Simulation summary

GGA-PBEsol run on Ba3CaAu (Pm-3m) finished: lowest ω_opt(Γ) (< 0 if imaginary) = 44.07 cm⁻¹, electron-phonon coupling strength λ = 0.210, electron MFP at 300 K = 8.695 nm